With DFT (r2SCAN), we obtain for the complex formed by a substitutional magnesium impurity at the gallium site and a substitutional silicon impurity at the gallium site in wurtzite GaN (charge 0, C1 symmetry, atom: the defect's Si, with 4 N as neighbours) an on-site force constant (stiffest axis, with all other atoms held) of 33.6 eV/Å², an on-site force constant (middle axis, with all other atoms held) of 29.0 eV/Å² and an on-site force constant (softest axis, with all other atoms held) of 27.9 eV/Å².